Computed values

Within r2SCAN+rVV10, an unsupported 8-cation-layer HfO2 (011) slab cleaved from the monoclinic P21/c phase (37 Å² surface cell, 3 HCl added to each of the top and bottom faces) (remark: not checked against measurements) is found to have a Bader group charge averaged over surface OH species with 2-fold cation coordination of -0.66 e, a mean bond distance from surface OH to its 3 neighbouring cations of 2.27 angstrom and a Bader group charge averaged over surface OH species with 3-fold cation coordination of -0.70 e.